crystal, symmetry, method, result
IrNaRb2O6, Fm-3m, mBJ, onset of strong absorption (10 per μm) 1.754 eV; reflectance at 589 nm 52.05 %; refractive index at 589 nm 4.075; extinction coefficient at 589 nm 2.870; refractive index at 193 nm 2.216; extinction coefficient at 193 nm 0.107
CsKIn2O2, Cm, r2SCAN meta-GGA, hole mass (harmonic mean over directions) 1.155 m_e